Crystal  Space group  Case  Functional  Remark  Defect formation energy [eV]
Fe3Co  I4/mmm  point defect Co(Fe)^× (site 3 of 3), Fe-rich environment, 32 atoms per supercell  MACE-MPA-0 (machine-learned potential)  -  -0.07
SrLaRu2Si2  P4mm  point defect Ru(La)^×, 24 atoms per supercell, pure elements as reference  GGA-PBEsol  -  3.76
Rb3MnH5  I4/mcm  neutral Mn vacancy, 36-atom cell, from the pure elements  r2SCAN+rVV10  not the ground state; doubtful: it includes the strain energy of another functional's geometry  1.27
Ca2CoCuN2  Pmmm  point defect V(N)^× (next to 2 Co), 24 atoms per supercell, pure elements as reference  GGA-PBEsol  -  4.22
Ga4NP2As  Pm  point defect As(P)^× (site 2 of 2), 32 atoms per supercell, pure elements as reference  SCAN+rVV10  doubtful: it includes the strain energy of another functional's geometry  0.29
Ti4SnC2Se  P-6m2  neutral Ti-on-Sn antisite, 32-atom cell, from the pure elements  LDA  doubtful: it includes the strain energy of another functional's geometry  1.77
ScIr2NiB  P4/mmm  point defect Ni(Ir)^×, 30 atoms per supercell, pure elements as reference  PET-OMat-S (machine-learned potential)  -  0.30
YZn2Ga2  P4/nmm  point defect Ga(Zn)^× (4-fold site), 30 atoms per supercell, pure elements as reference  r2SCAN+D3(BJ)-ATM  -  0.00
Ti2Pt9Ge  P4/mmm  neutral O interstitial, 24-atom cell, from the pure elements  LDA  doubtful: it includes the strain energy of another functional's geometry  2.91
NaIrPb2O6  R3  point defect Pb(Na)^×, 40 atoms per supercell, pure elements as reference  PET-OMat-S (machine-learned potential)  -  1.21
Co4B3  C2/c  point defect Co(B)^× (9-fold site), B-rich environment, 42 atoms per supercell  r2SCAN+rVV10  doubtful: it includes the strain energy of another functional's geometry  3.44
CrSi2  Fddd  neutral Cr-on-Si antisite, 36-atom cell, Si-rich  PET-OMat-S (machine-learned potential)  -  2.00
TaNbAgS4  -  point defect V(Ta)^× in a sheet, 28 atoms per supercell, pure elements as reference  PET-MAD-S 1.6 (machine-learned potential)  -  4.64
LaAg2Al3  P6/mmm  point defect V(Ag)^×, 36 atoms per supercell, pure elements as reference  r2SCAN+SOC  doubtful: it includes the strain energy of another functional's geometry  0.71
La4IrPdTe2  P2/m  point defect Te(Ir)^×, 32 atoms per supercell, pure elements as reference  optB88-vdW  doubtful: it includes the strain energy of another functional's geometry  -1.59
ZrCuAl  P-6m2  neutral Zr vacancy (site 2 of 2), 36-atom cell, from the pure elements  r²SCAN  -  3.58